Calculated properties

Formula & Space group & System & Functional & Remark & E_surf [J m-2] \\
\hline
CoCuAl3 & R3m, #160 & (11-20) slab, film 4.1 angstroms in thickness & EAM (force field) & - & 1.4 \\
Ti8Si & I4/mmm, #139 & (100) slab, film 12.9 angstroms in thickness & WC & doubtful: it includes the strain energy of another functional's geometry & 2.3 \\